r²SCAN gives Ag2SnAsSe4 (P1, No. 1) an elastic constant C11 of 47.9 GPa, an elastic constant C12 of 32.5 GPa, an elastic constant C13 of 24.6 GPa, an elastic constant C22 of 66.3 GPa, an elastic constant C23 of 29.2 GPa and an elastic constant C33 of 63.7 GPa.

r²SCAN predicts that SrCaZn10 (Pmmm, No. 47) has an elastic constant C11 of 157 GPa, an elastic constant C12 of 40.5 GPa, an elastic constant C13 of 37.2 GPa, an elastic constant C22 of 108 GPa, an elastic constant C23 of 45.7 GPa and an elastic constant C33 of 110 GPa.

r²SCAN predicts that CaAgIn2 (Cmcm, No. 63) has an elastic constant C11 of 101 GPa, an elastic constant C12 of 31.3 GPa, an elastic constant C13 of 41.2 GPa, an elastic constant C22 of 98.1 GPa, an elastic constant C23 of 30.2 GPa and an elastic constant C33 of 94.2 GPa.

r²SCAN gives Nb3ZnN (Cmcm) an elastic constant C44 of 93.4 GPa, an elastic constant C55 of 112 GPa and an elastic constant C66 of 157 GPa.